Q: What does PBEsol+SOC give for Ni8 Pd1 Pt1 (space group P4/m) (remark: doubtful: it includes the strain energy of another functional's geometry)?
A: The energy relative to the composition-weighted average of PtNi4 and PdNi4 in their I4/m forms is 0.296 meV atom⁻¹.